At the r²SCAN+rVV10 level, HF adsorbed on AlN(0001), with OH on three in four of the top Al atoms and H2O on the rest (coverage 1.00 per nm², intact) (remark: not checked against measurements; the slab has an unscreened polarization field; the surface is metastable, as it has a lower form; at best metastable, as a reacted form is lower in r2SCAN+rVV10) shows a ΔE_ads (negative means binding) of -0.94 eV. At the optB88-vdW//rev-vdW-DF2 level, NO/Al3Ti(110) (Al-terminated) (remark: the same calculation in rev-vdW-DF2 missed its lab check) shows a binding energy to the surface (negative if bound) of -3.19 eV and an E_form (ref. NH3(g), H2O(g), H2(g)) of 0.91 eV.